Calculated properties

formula & theory & remark & ratio of the best direction's lattice thermal conductivity to the worst's at 300 K by the Boltzmann equation in r2SCAN+U & lattice thermal conductivity in its worst direction at 300 K by the Boltzmann equation in r2SCAN+U [W/(m K)] & mean lattice thermal conductivity at 300 K by the Boltzmann equation in r2SCAN+U [W/(m K)] & mean lattice thermal conductivity in r2SCAN+U at 300 K in grains of 50 nm [W/(m K)] \\
\hline
wolframite-type WFeO4 & Boltzmann equation in r²SCAN+U & without scattering by spins & 2.11 & 3.55 & 5.24 & 3.7 \\